Calculated properties

host O atom near the interface of a-Al2O3 on a-InGaZnO4, 2.4 Å into the amorphous InGaZnO4 from interface 1, total charge +1, reaction: O-H → H on another O, sought towards the channel's middle / r2SCAN + harmonic transition-state theory (remark: one path at one site in one model; may include a change elsewhere in the stack; an end point may not be fully relaxed; only H's modes are counted, with one too many at the saddle; no tunnelling; not checked against measurements) / forward kinetic isotope effect, kH/kD, at 125 °C 1.1 / forward kinetic isotope effect, kH/kD, at 400 °C 1.1
regular indium-oxygen bond near the interface of amorphous SiO2 on amorphous InGaZnO4, 1.8 Å into the amorphous InGaZnO4 from interface 1, total charge 0, reaction: In-O + H2 → In-H + H-O / r2SCAN + harmonic transition-state theory (remark: one path at one site in one model; only H's modes are counted; no tunnelling; not checked against measurements) / forward kinetic isotope effect, kH/kD, at 125 °C 2.2 / forward kinetic isotope effect, kH/kD, at 400 °C 2.0
three-Ga-backed N dangling-bond trap near the Al2O3-on-GaN(0001) interface, 1.1 Å into the GaN from interface 2, the N face, (000-1), of GaN against Al2O3, total charge 0, reaction: among the atoms of N• + H2, a step that breaks N-H and forms N-H / r2SCAN + harmonic transition-state theory (remark: one path at one site in one model; a more direct path may be much lower; only H's modes are counted; no tunnelling; not checked against measurements) / forward kinetic isotope effect, kH/kD, at 125 °C 1.0 / forward kinetic isotope effect, kH/kD, at 400 °C 1.1 / factor by which the reverse reaction is faster with hydrogen than with deuterium at 125 °C 1.0 / factor by which the reverse reaction is faster with hydrogen than with deuterium at 400 °C 1.1
O vacancy near the interface of m-HfO2(001) on a-SiO2, 1.5 Å into the monoclinic HfO2 from interface 1, total charge +2, reaction: H in the O vacancy + H on a nearby anion → the vacancy + H2 / r2SCAN + harmonic transition-state theory (remark: one path at one site in one model; only H's modes are counted; no tunnelling; not checked against measurements) / forward kinetic isotope effect, kH/kD, at 125 °C 2.2 / forward kinetic isotope effect, kH/kD, at 400 °C 1.8 / factor by which the reverse reaction is faster with hydrogen than with deuterium at 125 °C 1.6 / factor by which the reverse reaction is faster with hydrogen than with deuterium at 400 °C 1.7
O vacancy in the vicinity of the a-InGaZnO4/a-HfO2 interface, 0.1 Å into the amorphous InGaZnO4 from interface 2, total charge +1, reaction: H in the O vacancy → the vacancy + H on a nearby anion / r2SCAN + harmonic transition-state theory (remark: one path at one site in one model; an end point may not be fully relaxed; only H's modes are counted; no tunnelling; not checked against measurements) / forward kinetic isotope effect, kH/kD, at 125 °C 1.7 / forward kinetic isotope effect, kH/kD, at 400 °C 1.5
threefold-coordinated As with a dangling bond, bonded to one As, one Ga and one In, near the interface of Al2O3 on the As-terminated In0.5Ga0.5As(001) surface, 1.3 Å into the In0.5Ga0.5As from interface 1, the upper As-terminated (001) face of In0.5Ga0.5As against Al2O3, total charge +1, reaction: As-H + H on an anion → bare As + H2 / r2SCAN + harmonic transition-state theory (remark: one path at one site in one model; the reactants have a lower arrangement; a lower spin state wasn't relaxed; only H's modes are counted; no tunnelling; not checked against measurements) / forward kinetic isotope effect, kH/kD, at 125 °C 6.1 / forward kinetic isotope effect, kH/kD, at 400 °C 3.0
Si-centred dangling bond with O₂Si back-bonds near the interface of SiO2 on Si(001), model #2, 0.9 Å into the amorphous SiO2 from interface 1, total charge -1, reaction: Si-H + H in a bond of the channel → bare Si + H2 / r2SCAN + harmonic transition-state theory (remark: one path at one site in one model; the bonds that change differ from those named; an end point may not be fully relaxed; only H's modes are counted; no tunnelling; the same calculation in HSE06 missed its lab check) / forward kinetic isotope effect, kH/kD, at 125 °C 2.5 / forward kinetic isotope effect, kH/kD, at 400 °C 1.8 / factor by which the reverse reaction is faster with hydrogen than with deuterium at 125 °C 3.1 / factor by which the reverse reaction is faster with hydrogen than with deuterium at 400 °C 2.3
a Si dangling bond (backed by two Si and one O) near the interface of HfSiO4 on Si(001), 0.7 Å into the Si from interface 1, the upper (001) face of Si against HfSiO4, total charge 0, reaction: Si• + H2 → Si-H + H / r2SCAN + harmonic transition-state theory (remark: one path at one site in one model; the released atom ends up bonded, not free; only H's modes are counted; no tunnelling; the same calculation in HSE06 missed its lab check) / forward kinetic isotope effect, kH/kD, at 125 °C 4.6 / forward kinetic isotope effect, kH/kD, at 400 °C 2.9
O vacancy in the vicinity of the a-InGa3Zn2O8/a-HfO2 interface, 0.1 Å into the amorphous HfO2 from interface 2, total charge +1, reaction: H in the O vacancy → the vacancy + H on a nearby anion / r2SCAN + harmonic transition-state theory (remark: one path at one site in one model; only H's modes are counted; no tunnelling; not checked against measurements) / forward kinetic isotope effect, kH/kD, at 125 °C 1.5 / forward kinetic isotope effect, kH/kD, at 400 °C 1.4
a Si dangling bond (backed by three O) near the interface of SiO2 on Si0.75Ge0.25(001) strained to Si, 3.6 Å into the amorphous SiO2 from interface 2, total charge 0, reaction: Si• + HCl → Si-Cl + H / r2SCAN + harmonic transition-state theory (remark: one path at one site in one model; the released atom ends up bonded, not free; an end point may not be fully relaxed; more than one step, with one saddle converged; the path dips below its start; only H's modes are counted, with one too many at the saddle; no tunnelling; not checked against measurements) / forward kinetic isotope effect, kH/kD, at 125 °C 0.7 / forward kinetic isotope effect, kH/kD, at 400 °C 0.8
oxygen vacancy (V_O) in the vicinity of the HfO2/Si(001) interface, 0.3 Å into the amorphous HfO2 from interface 1, the upper (001) face of Si against HfO2, total charge 0, reaction: among the atoms of the O vacancy + H2, a step that breaks Si-H, Si-H and O-Hf and forms Si-H and Si-H / r2SCAN + harmonic transition-state theory (remark: one path at one site in one model; a more direct path may be much lower; only H's modes are counted, with one too many at the saddle; no tunnelling; not checked against measurements) / forward kinetic isotope effect, kH/kD, at 125 °C 1.7 / forward kinetic isotope effect, kH/kD, at 400 °C 1.3 / factor by which the reverse reaction is faster with hydrogen than with deuterium at 125 °C 1.6 / factor by which the reverse reaction is faster with hydrogen than with deuterium at 400 °C 1.3
three-Al-backed N dangling-bond trap near the Al2O3-on-Al0.25Ga0.75N(0001) interface, 1.1 Å into the Al0.25Ga0.75N from interface 2, the N face, (000-1), of Al0.25Ga0.75N against Al2O3, total charge +1, reaction: among the atoms of N-H + H on an anion, a step that breaks N-H, Al-O and O-H and forms N-H and O-H / r2SCAN + harmonic transition-state theory (remark: one path at one site in one model; a more direct path may be much lower; only H's modes are counted, with one too many at the saddle; no tunnelling; not checked against measurements) / forward kinetic isotope effect, kH/kD, at 125 °C 2.7 / forward kinetic isotope effect, kH/kD, at 400 °C 1.7 / factor by which the reverse reaction is faster with hydrogen than with deuterium at 125 °C 2.7 / factor by which the reverse reaction is faster with hydrogen than with deuterium at 400 °C 1.7
host O atom near the interface of a-Al2O3 on a-InGa3Zn2O8, 1.9 Å into the amorphous Al2O3 from interface 1, total charge +1, reaction: O-H → H on another O, sought towards the channel's middle / r2SCAN + harmonic transition-state theory (remark: one path at one site in one model; may include a change elsewhere in the stack; only H's modes are counted; no tunnelling; not checked against measurements) / forward kinetic isotope effect, kH/kD, at 125 °C 3.0 / forward kinetic isotope effect, kH/kD, at 400 °C 2.0 / factor by which the reverse reaction is faster with hydrogen than with deuterium at 125 °C 2.7 / factor by which the reverse reaction is faster with hydrogen than with deuterium at 400 °C 2.0
Ga dangling bond back-bonded to three N atoms near the interface of SiO2 on the polar faces of GaN, 0.7 Å into the GaN from interface 1, the Ga face, (0001), of GaN against SiO2, total charge 0, reaction: among the atoms of Ga• + HCl, a step that breaks O-H and forms Ga-Cl / r2SCAN + harmonic transition-state theory (remark: one path at one site in one model; a more direct path may be much lower; a doubtful saddle; no saddle lies above both ends; only H's modes are counted; no tunnelling; not checked against measurements) / forward kinetic isotope effect, kH/kD, at 125 °C 3.8 / forward kinetic isotope effect, kH/kD, at 400 °C 1.8
twofold-coordinated N with a dangling bond (bonded to two Si) near the Si3N4/Si(001) interface, 1.6 Å into the amorphous Si3N4 from interface 1, total charge 0, reaction: N-H + H′2 → N-H′ + HH′ / r2SCAN + harmonic transition-state theory (remark: one path at one site in one model; more than one step, with one saddle converged; only H's modes are counted; no tunnelling; not checked against measurements) / forward kinetic isotope effect, kH/kD, at 125 °C 2.8 / forward kinetic isotope effect, kH/kD, at 400 °C 2.3 / factor by which the reverse reaction is faster with hydrogen than with deuterium at 125 °C 2.8 / factor by which the reverse reaction is faster with hydrogen than with deuterium at 400 °C 2.3
Si dangling bond with mixed back-bonding (two C, one N) near nitrided-SiO₂-covered 4H-SiC(112̄0), 0.6 Å into the 4H-SiC from interface 1, total charge 0, reaction: Si• + H2 → Si-H + H / r2SCAN + harmonic transition-state theory (remark: one path at one site in one model; a doubtful saddle; no saddle lies above both ends; only H's modes are counted; no tunnelling; the same calculation in HSE06 missed its lab check) / forward kinetic isotope effect, kH/kD, at 125 °C 2.8 / forward kinetic isotope effect, kH/kD, at 400 °C 1.9
a Ga dangling bond (backed by three As) near the interface of HfO2 on GaAs(110), 1.0 Å into the GaAs from interface 2, the lower (110) face of GaAs against HfO2, total charge +1, reaction: Ga-H + H in a bond of the channel → bare Ga + H2 / r2SCAN + harmonic transition-state theory (remark: one path at one site in one model; the bonds that change differ from those named; only H's modes are counted; no tunnelling; not checked against measurements) / forward kinetic isotope effect, kH/kD, at 125 °C 3.1 / forward kinetic isotope effect, kH/kD, at 400 °C 2.1 / factor by which the reverse reaction is faster with hydrogen than with deuterium at 125 °C 4.0 / factor by which the reverse reaction is faster with hydrogen than with deuterium at 400 °C 2.7
regular indium-oxygen bond near the interface of amorphous Al2O3 on amorphous In3GaZn2O8, 1.7 Å into the amorphous In3GaZn2O8 from interface 1, total charge 0, reaction: among the atoms of In-O + HF, a step that breaks In-O, Zn-O, O-Al and O-H and forms Ga-F, In-O, In-O and O-H / r2SCAN + harmonic transition-state theory (remark: one path at one site in one model; a more direct path may be much lower; only H's modes are counted; no tunnelling; not checked against measurements) / forward kinetic isotope effect, kH/kD, at 125 °C 1.6 / forward kinetic isotope effect, kH/kD, at 400 °C 1.4 / factor by which the reverse reaction is faster with hydrogen than with deuterium at 125 °C 2.0 / factor by which the reverse reaction is faster with hydrogen than with deuterium at 400 °C 1.6
Si dangling bond back-bonded to three Si atoms near the Al2O3/Si(001) interface, 0.5 Å into the Si from interface 2, the lower (001) face of Si against Al2O3, total charge +1, reaction: Si-H + H in a bond of the channel → bare Si + H2 / r2SCAN + harmonic transition-state theory (remark: one path at one site in one model; only H's modes are counted; no tunnelling; the same calculation in HSE06 missed its lab check) / forward kinetic isotope effect, kH/kD, at 125 °C 2.1 / forward kinetic isotope effect, kH/kD, at 400 °C 1.7 / factor by which the reverse reaction is faster with hydrogen than with deuterium at 125 °C 2.4 / factor by which the reverse reaction is faster with hydrogen than with deuterium at 400 °C 2.1
unsaturated Si bond on an Si atom bonded to one Ge, one O and one Si near the interface of HfO2/SiO2 on Si0.5Ge0.5(001) with the in-plane lattice constant of Si, 0.4 Å into the Si0.5Ge0.5 from interface 4, the lower (001) face of Si0.5Ge0.5 against SiO2, total charge 0, reaction: Si• + H2 → Si-H + H / r2SCAN + harmonic transition-state theory (remark: one path at one site in one model; the released atom ends up bonded, not free; only H's modes are counted; no tunnelling; the same calculation in HSE06 missed its lab check) / forward kinetic isotope effect, kH/kD, at 125 °C 4.8 / forward kinetic isotope effect, kH/kD, at 400 °C 2.8
O vacancy in the vicinity of the a-Al2O3/a-HfO2 interface, 0.1 Å into the amorphous Al2O3 from interface 1, total charge +2, reaction: H in the O vacancy + H on a nearby anion → the vacancy + H2 / r2SCAN + harmonic transition-state theory (remark: one path at one site in one model; only H's modes are counted; no tunnelling; not checked against measurements) / forward kinetic isotope effect, kH/kD, at 125 °C 3.1 / forward kinetic isotope effect, kH/kD, at 400 °C 2.1 / factor by which the reverse reaction is faster with hydrogen than with deuterium at 125 °C 1.9 / factor by which the reverse reaction is faster with hydrogen than with deuterium at 400 °C 1.8
a Si dangling bond (backed by two N and one O) near the interface of Si2N2O on Si(001), 3.5 Å into the amorphous Si2N2O from interface 1, total charge 0, reaction: Si-H + H′2 → Si-H′ + HH′ / r2SCAN + harmonic transition-state theory (remark: one path at one site in one model; only H's modes are counted; no tunnelling; not checked against measurements) / forward kinetic isotope effect, kH/kD, at 125 °C 2.3 / forward kinetic isotope effect, kH/kD, at 400 °C 2.1 / factor by which the reverse reaction is faster with hydrogen than with deuterium at 125 °C 1.8 / factor by which the reverse reaction is faster with hydrogen than with deuterium at 400 °C 1.9
Si₂Ge≡Si• centre near the HfO2/SiO2/Si0.75Ge0.25(001) interface, Si0.75Ge0.25 pseudomorphically strained to Si, 0.4 Å into the Si0.75Ge0.25 from interface 1, the upper (001) face of Si0.75Ge0.25 against SiO2, total charge 0, reaction: among the atoms of Si• + HF, a step that breaks Ge-Si, Hf-F and O-H and forms Si-F and Si-H / r2SCAN + harmonic transition-state theory (remark: one path at one site in one model; a more direct path may be much lower; only H's modes are counted; no tunnelling; not checked against measurements) / forward kinetic isotope effect, kH/kD, at 125 °C 5.3 / forward kinetic isotope effect, kH/kD, at 400 °C 2.8 / factor by which the reverse reaction is faster with hydrogen than with deuterium at 125 °C 2.3 / factor by which the reverse reaction is faster with hydrogen than with deuterium at 400 °C 1.8
near-interfacial In DB backed by one O and two P in the Al2O3/InP(001) heterostructure (In-terminated substrate), 0.5 Å into the InP from interface 1, the upper cation-terminated (001) face of InP against Al2O3, total charge +1, reaction: In-H + H in a bond of the channel → bare In + H2 / r2SCAN + harmonic transition-state theory (remark: one path at one site in one model; the bonds that change differ from those named; an end point may not be fully relaxed; the path dips below its start; only H's modes are counted; no tunnelling; not checked against measurements) / forward kinetic isotope effect, kH/kD, at 125 °C 3.3 / forward kinetic isotope effect, kH/kD, at 400 °C 2.1
Ge DB (Ge_2Si back-bonded) near SiO2/relaxed Si0.25Ge0.75(001), 0.5 Å into the Si0.25Ge0.75 from interface 2, total charge 0, reaction: Ge-H → bare Ge + H in a nearby bond / r2SCAN + harmonic transition-state theory (remark: one path at one site in one model; only H's modes are counted; no tunnelling; the same calculation in HSE06 missed its lab check) / forward kinetic isotope effect, kH/kD, at 125 °C 1.8 / forward kinetic isotope effect, kH/kD, at 400 °C 1.6
Ga dangling bond with two As and one O back-bond near the Al2O3/Ga-terminated GaAs(001) interface, 0.8 Å into the GaAs from interface 1, the upper cation-terminated (001) face of GaAs against Al2O3, total charge 0, reaction: Ga• + H2 → Ga-H + H / r2SCAN + harmonic transition-state theory (remark: one path at one site in one model; the released atom ends up bonded, not free; the H2 is bound to the site; only H's modes are counted; no tunnelling; not checked against measurements) / forward kinetic isotope effect, kH/kD, at 125 °C 4.3 / forward kinetic isotope effect, kH/kD, at 400 °C 2.6 / factor by which the reverse reaction is faster with hydrogen than with deuterium at 125 °C 2.2 / factor by which the reverse reaction is faster with hydrogen than with deuterium at 400 °C 1.7
O vacancy near the interface of amorphous HfO2 on one-layer WS2, 2.1 Å into the amorphous HfO2 from interface 1, total charge +1, reaction: H in the O vacancy → the vacancy + H on a nearby anion / r2SCAN+rVV10 + harmonic transition-state theory (remark: one path at one site in one model; only H's modes are counted; no tunnelling; not checked against measurements) / forward kinetic isotope effect, kH/kD, at 125 °C 1.8 / forward kinetic isotope effect, kH/kD, at 400 °C 1.5
oxygen vacancy (V_O) in the vicinity of the GeO2/Ge(001) interface, 1.9 Å into the amorphous GeO2 from interface 1, total charge 0, reaction: Ge-Ge + H2 → Ge-H + H-Ge / r2SCAN + harmonic transition-state theory (remark: one path at one site in one model; only H's modes are counted; no tunnelling; not checked against measurements) / forward kinetic isotope effect, kH/kD, at 125 °C 2.5 / forward kinetic isotope effect, kH/kD, at 400 °C 2.2 / factor by which the reverse reaction is faster with hydrogen than with deuterium at 125 °C 2.5 / factor by which the reverse reaction is faster with hydrogen than with deuterium at 400 °C 1.8
O vacancy near the SiO2/polar-Al0.25Ga0.75N interfaces, 1.0 Å into the amorphous SiO2 from interface 1, the metal face, (0001), of Al0.25Ga0.75N against SiO2, total charge 0, reaction: the O vacancy + H2 → 2 H on its cations / r2SCAN + harmonic transition-state theory (remark: one path at one site in one model; the reactants have a lower arrangement; only H's modes are counted; no tunnelling; not checked against measurements) / forward kinetic isotope effect, kH/kD, at 125 °C 2.4 / forward kinetic isotope effect, kH/kD, at 400 °C 2.1
a Ge dangling bond (backed by two Ge and one O) near the interface of SiO2 on Ge(001), 0.6 Å into the Ge from interface 1, total charge 0, reaction: Ge-H → bare Ge + H in a nearby bond / r2SCAN + harmonic transition-state theory (remark: one path at one site in one model; only H's modes are counted; no tunnelling; not checked against measurements) / forward kinetic isotope effect, kH/kD, at 125 °C 1.9 / forward kinetic isotope effect, kH/kD, at 400 °C 1.6 / factor by which the reverse reaction is faster with hydrogen than with deuterium at 125 °C 1.5 / factor by which the reverse reaction is faster with hydrogen than with deuterium at 400 °C 1.4
regular hafnium-oxygen bond near the interface of amorphous HfO2 on amorphous InGaZn4O7, 1.7 Å into the amorphous HfO2 from interface 2, total charge 0, reaction: among the atoms of Hf-O + HF, a step that breaks In-F, Zn-F, Hf-O, Hf-O and O-H and forms Zn-O, O-H, Hf-F and Hf-F / r2SCAN + harmonic transition-state theory (remark: one path at one site in one model; a more direct path may be much lower; may include a change elsewhere in the stack; only H's modes are counted, with one too many at the saddle; no tunnelling; not checked against measurements) / forward kinetic isotope effect, kH/kD, at 125 °C 1.0 / forward kinetic isotope effect, kH/kD, at 400 °C 1.0 / factor by which the reverse reaction is faster with hydrogen than with deuterium at 125 °C 1.2 / factor by which the reverse reaction is faster with hydrogen than with deuterium at 400 °C 1.1
Ga dangling bond back-bonded to three N atoms near the interface of Si3N4 on the polar faces of GaN, 0.6 Å into the GaN from interface 1, the Ga face, (0001), of GaN against Si3N4, total charge 0, reaction: among the atoms of Ga-H + HF, a step that breaks Ga-H, Ga-F, Si-F and N-H and forms Ga-F and H-H / r2SCAN + harmonic transition-state theory (remark: one path at one site in one model; a more direct path may be much lower; only H's modes are counted; no tunnelling; not checked against measurements) / forward kinetic isotope effect, kH/kD, at 125 °C 2.6 / forward kinetic isotope effect, kH/kD, at 400 °C 1.9 / factor by which the reverse reaction is faster with hydrogen than with deuterium at 125 °C 1.7 / factor by which the reverse reaction is faster with hydrogen than with deuterium at 400 °C 1.7